Simulation summary

Calculations on the aqueous cleavage of the Si-Si bond of SiH(NH2)2-SiH3 (a cluster model of silicon-rich nitride) by water (associative reaction in pure water with 3 more waters included explicitly) with ωB97M-V/SMD//B3LYP-D4 (remark: this method missed its lab check) yield an electronic energy ΔE of the third reaction intermediate (adduct) measured from the separated reactants of -90.9 kJ mol⁻¹, an electronic energy of the fourth transition state relative to the separated reactants (Si-Si breaks) of -60.0 kJ/mol, an electronic energy of the fourth intermediate relative to the separated reactants (with the bond broken and a new group on the center) of -93.0 kJ/mol, a ΔE_TS5 for H transfer vs. separated reactants of -74.6 kJ mol⁻¹ and a ΔE_elec of the product complex vs. separated reactants of -177.9 kJ mol⁻¹.
With ωB97M-V/SMD//B3LYP-D4, we obtain for the aqueous cleavage of the Si-O bond of Si(NH2)(OH)2-OSiH3 (a cluster model of silicon oxynitride) by HO2⁻ (keeping its O-O bond) (3 further explicit waters, etchant at 1 mol/L, associative path) (remark: this method missed its lab check) an electronic energy ΔE of the third reaction intermediate (adduct) measured from the separated reactants of -83.7 kJ mol⁻¹, an electronic energy of the fourth transition state (Si–O bond breaking) with respect to the isolated reactants of -49.5 kJ mol⁻¹ and a ΔE_elec of the product complex vs. separated reactants of -103.8 kJ mol⁻¹.